First-principles data

Compound & Space group & Method & Shear modulus [GPa] & Young's modulus [GPa] \\
\hline
monoclinic Zr₄AsTe₅ & C2/m & r2SCAN & 36 & 88 \\
tetragonal WTi₂Si₂ & P4/mbm & PBEsol & 125 & 308 \\
Sc5Te & P4/mmm & r²SCAN+rVV10 & 44 & 108 \\
Au2SnF8 & P-1 & r2SCAN & 11 & 29 \\
cubic Laves phase Rh₂Ho & - & r2SCAN & 68 & 181 \\
tetragonal InBa₂O₃Br & P4/nmm & r2SCAN & 33 & 82 \\
hexagonal Pb₃NiHf₅ & P6₃/mcm & r²SCAN+rVV10 & 61 & 157 \\
tetragonal ZnCu₂GeTe₄ & I-42m & r²SCAN+rVV10 & 26 & 69 \\
monoclinic Ni₇Cr₃ & C2/m & r2SCAN & 100 & 254 \\
rhombohedral Pt₈PdPr₃ & R3m & r2SCAN & 63 & 167 \\
tetragonal Ga₂Cu₂Pa & P4/nmm & r2SCAN & 57 & 149 \\
trigonal ScSiI & P-3m1 & r²SCAN+rVV10 & 16 & 42 \\